According to a mean-field microkinetic model on RPBE//rev-vdW-DF2 (worse than guessing on published processes), the Ru(acac)2(CO)2/purge/B2H6/purge cycle for thermal ALD of Ru on Ru(10-11) (doses: 10 Pa for 2 s then 100 Pa for 10 s, with 5 s purges, acac: acetylacetonate) (remark: this model missed its lab check; the precursor already loosens a ligand as it lands; the model has no sink for the precursor's carbon, so any that stays limits growth; no growth of Ru, with solid B favoured; that may be false, as this functional puts deposition too far uphill) has a net Ru growth per cycle (200 °C) of 0.00 atoms/nm², a net Ru growth per cycle (300 °C) of 0.00 atoms/nm² and a net Ru growth per cycle (400 °C) of 0.00 atoms/nm².